DFT results

gaseous BiCl2, name: bismuth dichloride | ωB97M-V//ωB97X-D3(BJ) | Bi 6p contribution to the orbital occupied by the extra electron at the optimized anion geometry 84 % | Cl 3p contribution to the orbital occupied by the extra electron at the optimized anion geometry 14 % | root-mean-square (RMS) radius of the orbital occupied by the extra electron in the geometry-optimized anion 1.9 Å
elementary step CH2CH2I* + * → CH2CHI* + H* on Ni(111) | harmonic transition-state theory on RPBE//rev-vdW-DF2 (remark: the path may rise further; only an estimate, as no saddle converged; a reactant or product has no intact minimum; further bonds break past the saddle) | log10 of the forward rate coefficient in s⁻¹ at 200 °C 12.0 | log10 of the forward rate coefficient in s⁻¹ at 300 °C 12.1 | log10 of the forward rate coefficient in s⁻¹ at 400 °C 12.1
a-InGaZnO4 cooled at a rate of 3 × 10¹² K/s, Ga atom (bonded to 4 O at 1.85 to 1.87 Å), defect-free, quenched sample 8 | HSE06 on r²SCAN geometries (remark: such values missed their lab check; a learned potential made the glass) | ⁷¹Ga quadrupolar coupling constant C_Q 10.1 MHz
Ga2O3 in the amorphous phase, Ga atom (neighbours O at 1.82, 1.86, 1.92, 1.99 and 2.21 Å; nearest metal Ga at 3.09 Å; 4.5 Å from the defect) at an O vacancy (charge +1; the missing O was bonded to 3 Ga; nearest metals Ga at 1.8 Å, Ga at 1.8 Å, Ga at 2.8 Å, Ga at 3.1 Å and Ga at 3.6 Å) | HSE06 on r²SCAN geometries (remark: a learned potential made the glass; this form is never the stable one in HSE06) | s-projected atomic spin population (PAW sphere) 0.004 electrons | spin-up minus spin-down p occupancy of the atom's PAW sphere 0.003 electrons | d contribution to the atomic spin moment inside the PAW sphere 0.001 electrons
unsupported 6-cation-layer HfO2 (001) slab cleaved from the tetragonal P42/nmc phase, indexed on a 3.6 × 3.6 × 5.2 Å cell, 2×1 cell, bare | r²SCAN+rVV10 (remark: not checked against measurements; it may have no barrier to the lower form; only metastable) | avg. bond length of surface O (CN = 2) 2.01 Å | mean Bader charge of 2-coordinate oxygen at the surface -1.27 e | avg. bond length of surface O (CN = 3) 2.10 Å | mean Bader charge of 3-coordinate oxygen at the surface -1.32 e
ZrCl4/RuAl(110), clean surface, coverage 1.00 per nm², intact | r²SCAN+rVV10 (remark: this method missed its lab check) | binding energy to the surface (negative if bound) -2.91 eV
GaAs in F-43m, recoiling As atom, bonded to 4 Ga, 144-atom cell at 0 K, kicked along [-0.2 -1 -0.57], 29° from pointing at a bonded neighbour, on a line that passes 1.2 Å from the Ga atom 2.1 Å ahead, one trajectory after a recoil of 24.8 eV | r²SCAN molecular dynamics | number of arsenic vacancies remaining 0.00 | number of gallium vacancies remaining 1 | final N_int + N_off-site + N_antisite 1 | number of atoms relocated to another lattice site of their own species 0.00 | final PKA displacement 0.3 Å
magnesium- and silicon-codoped wurtzite GaN, with 16.7% and 16.7% of cation sites occupied, respectively, (0001) film at -2% biaxial strain, one quasi-random Ga32Mg8Si8N48 cell | DFT-PBEsol (remark: not checked against measurements) | open-circuit longitudinal sound velocity along the c axis 8.52 km/s